crystal	symmetry	system	method	energy of formation [eV]
Sc2InGaO6	R3	neutral Sc vacancy (site 1 of 2), 40-atom cell, from the pure elements	MACE-MPA-0+D3(BJ) (machine-learned potential)	12.48